Computed values

With HSE06 on r²SCAN geometries, we obtain for an O atom (bonded to 2 In and 2 Ga at 1.88 to 2.40 Å) in non-crystalline In–Ga–Zn oxide with [In]:[Ga]:[Zn] = 2:2:1 (no defects, quench #4) (remark: such values missed their lab check; a learned potential made the glass; the sign means little, as η is near 1) a nuclear quadrupole coupling constant C_Q of ¹⁷O of 1.44 MHz.

Calculations on an O atom (bonded to 2 In and 1 Zn; 3.29 Å from the defect) at an O vacancy holding one H (charge +1; as H on metal; the missing O was bonded to 3 In; nearest metals In at 1.8 Å, In at 2.1 Å, In at 3.5 Å, In at 3.6 Å and In at 3.6 Å) in a-InZnO (In:Zn = 2:1) with DFT-r2SCAN (remark: such values missed their lab check; a learned potential made the glass; includes a lasting rearrangement of the glass) yield a nuclear quadrupole coupling constant C_Q of ¹⁷O of 5.06 MHz and an asymmetry ηQ of the quadrupole coupling tensor of 0.52.

Calculations on an O atom (bonded to 1 In and 2 Ga; 2.87 Å from the defect) at an O vacancy holding two H (charge 0; as two H on metals; the missing O was bonded to 2 In and 1 Ga; nearest metals Ga at 1.8 Å, In at 2.3 Å, In at 2.4 Å, Ga at 3.2 Å and Ga at 3.4 Å) in low-density a-InGaZnO4 model with ρ = 5.24 g·cm⁻³ with LAK on r²SCAN geometries (remark: such values missed their lab check; a learned potential made the glass) yield a nuclear quadrupole coupling constant C_Q of ¹⁷O of 4.84 MHz.

With DFT-r2SCAN, we obtain for an O atom (bonded to 2 In and 1 Ga; 2.86 Å from the defect) at an O vacancy holding one H (charge -1; as H on metal; the missing O was bonded to 3 In; nearest metals In at 1.6 Å, In at 2.1 Å, Ga at 3.1 Å, In at 3.5 Å and In at 3.6 Å) in a-InGaO (In:Ga = 1:1) (remark: such values missed their lab check; a learned potential made the glass; it may ionize in a larger cell; metals trap two of the electrons, and in HSE06 such forms are almost never as stable as charge +1) a nuclear quadrupole coupling constant C_Q of ¹⁷O of 5.04 MHz and an asymmetry ηQ of the quadrupole coupling tensor of 0.57.

Calculations on an O atom (bonded to 1 In and 3 Zn at 1.96 to 2.32 Å) in a-InZnO (In:Zn = 1:3) (no defects, quench #2) with r²SCAN with semicore states (remark: such values missed their lab check; a learned potential made the glass) yield a nuclear quadrupole coupling constant C_Q of ¹⁷O of -2.14 MHz.

Calculations on an O atom (bonded to 1 In and 2 Ga; 3.74 Å from the defect) at interstitial H (charge +1; as a hydroxyl; nearest metals Ga at 2.4 Å, Zn at 2.5 Å, Ga at 3.1 Å, In at 3.2 Å and Zn at 3.7 Å) in non-crystalline In–Ga–Zn oxide with [In]:[Ga]:[Zn] = 3:2:1 with HSE06 on r²SCAN geometries (remark: such values missed their lab check; a learned potential made the glass) yield a nuclear quadrupole coupling constant C_Q of ¹⁷O of 5.59 MHz.

With r²SCAN with semicore states, we obtain for an O atom (bonded to 3 In and 1 Ga at 1.85 to 2.33 Å) in non-crystalline In–Ga–Zn oxide with [In]:[Ga]:[Zn] = 2:1:1 (no defects, quench #5) (remark: such values missed their lab check; a learned potential made the glass) a nuclear quadrupole coupling constant C_Q of ¹⁷O of -3.42 MHz.

Calculations on an O atom (bonded to 2 In and 1 Ga; 2.90 Å from the defect) at an O vacancy (charge 0; the missing O was bonded to 3 In and 1 Ga; nearest metals Ga at 1.6 Å, In at 1.8 Å, In at 2.4 Å, In at 2.7 Å and In at 3.4 Å) in non-crystalline In–Ga–Zn oxide with [In]:[Ga]:[Zn] = 3:1:1 with LAK on r²SCAN geometries (remark: such values missed their lab check; a learned potential made the glass) yield a nuclear quadrupole coupling constant C_Q of ¹⁷O of 5.21 MHz.